MgSn (#187)
functional: r2SCAN
volume: 24 Å³ per atom

As₂GaIn₂Sb (#164)
functional: PBEsol
volume: 23 Å³ per atom